Computed values

LAK on r2SCAN geometries predicts that an O atom (bonded to 2 Ga and 1 Zn; 3.53 Å from the defect) at interstitial H (charge -1; as a hydroxyl; nearest metals Ga at 2.4 Å, Zn at 2.5 Å, Zn at 2.5 Å, In at 2.6 Å and In at 3.1 Å) in low-density a-InGaZnO₄ (ρ = 5.24 g/cm³) (remark: such values missed their lab check; a learned potential made the glass; metals trap two of the electrons, and in HSE06 such forms are almost never as stable as charge +1; includes a lasting rearrangement of the glass) has a C_Q (e²qQ/h) of ¹⁷O of 4.29 MHz.